Computed values

Task: estimate the mBEEF result for CsTaBr3 [P63/mmc] (remark: doubtful: the k-mesh, or the interpolation on it, may be too coarse).
Answer: DOS within ~0.2 eV of EF 0.339 states/eV per atom